Calculated properties

Al2SSe2 (Cc), (010) plane strained biaxially by +1% by DD-r2SCANH -> calculated band gap 4.38 eV